Within hybrid DFT (HSE06), the point defect Mg$_{B}$ in BN [F$\bar{4}$3m] (charge 0, spin 1/2, about C3v symmetry, nucleus: B with 4 N at 1.55 to 1.57 Å, 2.74 Å from the atom with the most spin, mean of 3 alike) (remark: in a test radical the isotropic part was over 25% off the all-electron value) is found to have an isotropic ¹¹B hyperfine coupling constant of -4.46 MHz and an axial part b of the boron-11 hyperfine tensor (where A∥ = a + 2b) of 0.58 MHz.